near-interface O vacancy with incorporated F in the Si4O5N2/Si(001) stack, a-Si4O5N2 side of interface 1, d = 4.7 Å
functional: r2SCAN meta-GGA
remark: one site in one model; the defect moves or rebonds away from this site; its rebonding leaves an atom further out short of a bond; not checked against measurements
F binding energy (positive if bound) relative to interstitial F 4.7 Å into amorphous Si4O5N2, Fermi level at the VBM of Si: 2.58 eV